We ran HSE03 on a two-dimensional structure of molybdenum oxide (MoO3) (uniaxial ΔL/L_0 = -1% along the in-plane direction orthogonal to a shortest lattice vector) and found that its ionization potential is 9.33 eV.
We ran MACE-MPA-0 (machine-learned potential) on Co2NiCu intermetallic in I4/mmm, tetragonal and found that its E_form is 0.10 eV per atom.
When lithium barium nitride (Li4BaN2) in I41/amd, tetragonal (+1% biaxial (110) strain at constant perpendicular cell length) is calculated with PET-OMat-S (machine-learned potential), the ΔE vs. the undeformed cell is 1.100 meV atom⁻¹ and the average in-plane normal stress (+ tensile, − compressive) is 1.145 GPa.
We ran rev-vdW-DF2 on Hf2P3I3 in Pm, monoclinic (under biaxial strain of -1% in the (001) plane) and found that its ΔE vs. the undeformed cell is 1.230 meV atom⁻¹ and its average in-plane normal stress (+ tensile, − compressive) is -0.695 GPa.
We ran GGA-PBE on HgSnSeTe in Ima2 (remark: doubtful: the gap is so narrow that the bands may be crossed or inverted) and found that its calculated smallest direct gap is 0.186 eV.
We ran MACE-MPA-0 (machine-learned potential) on ReRu9 intermetallic in P-6m2, hexagonal (under biaxial strain of +1% in the (0001) plane) and found that its ΔE vs. the undeformed cell is 6.189 meV atom⁻¹ and its average in-plane normal stress (+ tensile, − compressive) is 6.921 GPa.
We ran GW (G₀W₀@PBE) on ordered WS1.5Se0.5 in P3m1, trigonal (under biaxial strain of -1.2% in the (0001) plane) and found that its calculated E_gap is 1.28 eV.
When strontium aluminum zirconium oxide (SrAl2ZrO6) in P4/mmm, tetragonal is calculated with GGA-PBEsol, the atomic volume is 9.9 A^3/atom.
When ordered HgS0.5Te0.5 in P3m1, trigonal (under biaxial strain of +0.5% in the (0001) plane) is calculated with Stillinger-Weber (force field) (remark: without LO-TO splitting), the top zone-centre optical mode is 327 cm-1.
We ran GGA-PBE on titanium tungsten silicide (Ti3WSi8) in Amm2, orthorhombic (uniaxial strain ε = +2% along [100]) and found that its lattice parameter along the a axis is 7.300 Å, its lattice parameter b is 3.503 Å, its cell length c is 13.51 Å, its mass per unit volume is 5.306 g/cm^3, its nearest-neighbor distance averaged over all atoms is 2.515 Å and its shortest Ti nearest-neighbour distance is 2.580 Å.
We ran GGA-PBEsol on barium sulfide (BaS) in P63/mmc, hexagonal (uniaxial [1-100] strain of +2.4%, laterally clamped) and found that its nearest-neighbor distance averaged over all atoms is 3.194 Å, its shortest S nearest-neighbour distance is 3.194 Å and its longest S bond length in the first coordination shell is 3.206 Å.
When ZrSSe in C2/m is calculated with rev-vdW-DF2, the atomic volume is 24.1 A^3/atom.